First-principles data

monoclinic Si2CN4 in Pc, Pd_Si, on 1 of 8 sublattice sites
functional: r²SCAN
substitution energy: 7.80 eV

orthorhombic Hg3CdSe4 in Pmn21, Te_Se (site 1 of 3), on 1 of 16 sublattice sites
functional: LDA
remark: doubtful: it includes the strain energy of another functional's geometry
substitution energy: 0.23 eV